compound  symmetry  system  theory  result
ZrRuPdGa  F-43m  -  PBEsol  density of states within about 0.2 eV of the Fermi energy 0.678 states/eV per atom; average band velocity magnitude at E_F 3.840 10⁵ m/s; ħω_p (directional average) 4.394 eV; ρ_0λ averaged over transport directions 10.63 10⁻¹⁶ Ω m²
A15 Ta3Ge  -  -  r2SCAN  density of states within about 0.2 eV of the Fermi energy 1.012 states/eV per atom
ZrAgAl  P-6m2  +1.5% uniaxial strain parallel to [0001]  LAK  density of states within about 0.2 eV of the Fermi energy 0.544 states/eV per atom; average band velocity magnitude at E_F 4.260 10⁵ m/s; ΔE vs. the undeformed cell 1.176 meV per atom; applied uniaxial stress (σ > 0 for tension) 1.518 GPa
MgCdSSe  P4/mmm  -  LDA  density of states within about 0.2 eV of the Fermi energy 0.104 states/eV per atom